optB88-vdW//rev-vdW-DF2 gives SiH3N(CH3)2 on the Si-terminated IrSi(011) surface (axes b < a < c) with a precoverage of 7.6 Si per nm² (1.57 nm² cell) (remark: the same calculation in rev-vdW-DF2 missed its lab check on clean surfaces) a ΔE_ads (negative for stable adsorption) of -1.02 eV.
RPBE//rev-vdW-DF2 gives W(CH3)6 on Si-terminated tetragonal WSi2(112) at an initial Si adatom coverage of 14.5 × 10¹⁴ cm⁻² (1.24 nm² cell) (remark: the same calculation in rev-vdW-DF2 missed its lab check on clean surfaces; an adsorbed state may be short-lived; the search may have missed a lower arrangement of the layer) a ΔE_ads (negative for stable adsorption) of 0.89 eV.